We ran r2SCAN with half a core hole on an O atom (neighbours Ga at 1.84 Å (which has 5 O), Zn at 1.97 Å (4 O), In at 2.06 Å (5 O)) in In-Ga-Zn oxide (amorphous, 2:3:1 metal atomic ratio) (defect-free, quenched sample 8, 1 eV broadening, energy scale calibrated to ZnO's measured peak) (remark: such values missed their lab check; a learned potential made the glass) and found that its O K-edge XANES peak energy (peak 5 of 5) is 547.3 eV.

We ran HSE06 on the $\mathrm{Mg_{Si}}$-$\mathrm{O_{i}}$ associate in 4H-silicon carbide (4H polytype, charge +1, spin 1/2, on the quasi-cubic site of Si, about C1 symmetry, nucleus: Si with 4 C at 1.86 to 1.88 Å, 1.86 Å from the atom with the most spin, the higher in isotropic coupling's size of 2 such) (remark: the isotropic part lacks core polarization) and found that its A$_{iso}$(²⁹Si) is 30.0 MHz and its A$_{dip}$(²⁹Si) (A∥ = A$_{iso}$ + 2A_dip) is 0.66 MHz.

We ran r2SCAN+rVV10 on trisilylamine adsorbed on Si(100)-(2×1), with one F on each dimer atom (coverage 0.85 per nm², intact) (remark: at best metastable, as a reacted form is lower in r2SCAN+rVV10) and found that its shortest nonbonded distance from Si of the adsorbed species to F of the substrate surface is 3.02 Å, its largest Δd(Si-H) on adsorption is 0.017 Å and its largest Δd(Si-N) on adsorption is 0.015 Å.

When gaseous NI (name: nitrogen monoiodide) is calculated with binary-encounter-Bethe (BEB) theory on G0W0 levels//ωB97X-D3(BJ) (remark: not checked against measurements), the electron ionization (EI) cross-section peak energy is 64 eV.

We ran TASK on phosphorus substituting for silicon with added hydrogen close to the interface between SiO$_2$ and Si(001) (7.8 Å into the Si from interface 1) (remark: one site in one model; the passivant doesn't stay bonded at the defect; the same calculation in HSE06 missed its lab check) and found that its Fermi energy relative to the Si VBM at which charge states +2 and 0 are equally stable is 0.06 eV.

When aluminum arsenide (space group F-43m) (in shear on (001) along [110], other stresses relaxed) is calculated with PBEsol (remark: the same calculation in r2SCAN missed its lab check), the ideal shear strength (first maximum of the true stress) is 10.9 GPa.

When La on Ca's site next to O on F's site in CaF2 (space group Fm-3m) (in its lowest form at each charge) is calculated with DD-r2SCAN (remark: not checked against measurements), the relaxation volume ΔV$_{rel}$ of the 0 charge state is 11.0 Å^3, the rate of change of formation energy with (001) in-plane biaxial tensile strain at charge 0 is -93 meV/% and the formation energy change per unit tensile strain under [110] uniaxial stress, defect charge 0 is -26 meV/%.

We ran r2SCAN on a Ga vacancy with added 2 H near the interface of pseudomorphic Al0.25Ga0.75N on GaN(0001) (4.2 Å into the Al0.25Ga0.75N from interface 1, the Ga face, (0001), of GaN against Al0.25Ga0.75N) (remark: one site in one model; this method missed its lab check) and found that its N–H interatomic distance, q = -1 is 1.027 Å, its harmonic N–H stretching wavenumber in charge state -1 is 3328 cm^-1, its anharmonic N–H stretching frequency, charge state -1 is 3153 cm^-1, its harmonic N-D stretch wavenumber at charge state -1 is 2431 cm^-1 and its anharmonic N-deuterium stretching vibrational frequency in the -1 charge state is 2338 cm^-1.

When the $\mathrm{Na_{Mg}}$-$\mathrm{Vac_{O}}$ associate in B1 magnesium oxide (charge 0, spin 1/2, about C4v symmetry, nucleus: O with 6 Mg at 2.09 to 2.13 Å, 2.09 Å from the atom with the most spin, mean of 4 alike) is calculated with DD-PBE0 on HSE06 geometries, the ¹⁷O A$_{iso}$ is -17.9 MHz, the A$_{dip}$(¹⁷O) (A∥ = A$_{iso}$ + 2A_dip) is -3.32 MHz and the ∫(ρ↑ − ρ↓) dV over the atom's Voronoi cell is 0.022 electrons.

When the short-circuited W(110)/Pca2_1-Hf$_{0.5}$Zr$_{0.5}$O$_2$(001)/W(110) heterostructure (8 cation planes thick, ordered alloy, bcc W strained to fit the film, abrupt single-domain model, polarization counted from cubic fluorite, with Mg in place of all the outermost cations and 1 O removed for each outermost cation at its top interface, polarized toward the top interface) is calculated with PBEsol on r2SCAN+rVV10 geometries (remark: not checked against measurements; the film became distorted at an interface), the out-of-plane electric field E$_z$ inside the film (negative if antiparallel to P) is 4.1 MV/cm.

When one impact of a neutral 25 eV Ar atom on AlN(0001) with 3/4 ML NH$_2$ and 1/4 ML NH$_3$ on the Al top layer (incident along the normal, aimed at a point 0.1 Å from the highest Al atom, on a line that passes 0.75 Å from H 0.6 Å above the top and 0.90 Å from H 0.5 Å above the top, slab at 0 K) is calculated with r2SCAN molecular dynamics (remark: not checked against measurements; one trajectory, not a mean), the number of ruptured substrate bonds in the final configuration is 0.00.

We ran r2SCAN+rVV10 on antipolar Pbca-HfO$_2$ with 3.12% of the host cations replaced by magnesium and 1.56% of the oxygen sites left vacant to compensate (clamped to the polar phase's (001) plane at +2% biaxial strain, in its own lowest orientation, one quasi-random Hf31MgO63 cell) (remark: not checked against measurements) and found that its pseudocubic short-axis length is 4.921 Å, its intermediate axis length of the pseudocubic unit cell is 5.116 Å and its longest edge of the pseudocubic cell is 5.327 Å.